Computed values

According to HSE06 on r²SCAN+rVV10 geometries, tetragonal PbTiO₃ with a 180° domain wall parallel to (100) (at +2% biaxial strain across the polar axis) (remark: not checked against measurements) has a calculated band gap (of a single domain, on the supercell's k-mesh) of 2.89 eV, a calculated band gap (with the walls, on the supercell's k-mesh) of 3.08 eV, a valence band edge relative to a single domain's of -0.05 eV and a conduction band edge relative to a single domain's of 0.13 eV.

According to HSE06, one H atom captured by and sitting in an O vacancy of amorphous In₂O₃ (mean over 5 sites with 3 In around the site) (remark: a learned potential made the glass; not checked against measurements) has a reaction energy per H of filling the vacancy from H2 gas (negative if favourable) (charge 0 when empty and +1 when filled, Fermi level at the conduction band minimum) of -0.74 eV.